Formula & Case & Method & Remark & ¹⁷O C_Q [MHz] \\
\hline
a-InGaZnO$_{4}$ at a low density of 4.75 g/cm³ & O atom (bonded to 2 Ga and 1 Zn; 3.77 Å from the defect) at an O vacancy (charge +2; the missing O was bonded to 1 In, 1 Ga and 1 Zn; nearest metals Zn at 2.0 Å, In at 2.3 Å, Ga at 2.9 Å, Zn at 3.2 Å and Ga at 3.3 Å) & LAK on r2SCAN geometries & such values missed their lab check; a learned potential made the glass & 5.17 \\